DFT-LDA run on PbMg₂O₄ [No. 91], compare: structure finished: LDA equilibrium volume = 11.88 Å3/atom, formation energy in the local density approximation = -2.201 eV per atom